Q: What does HSE06 give for Ta<sub>4</sub>FePt (space group #124)?
A: The calculated energy band gap is 0.00 eV.

Q: What does HSE06 give for the (110) surface of CoSn4 (space group I41/acd) (8.7 Å film) (remark: doubtful: it includes the strain energy of another functional's geometry)?
A: The specific surface energy is 0.70 J m-2.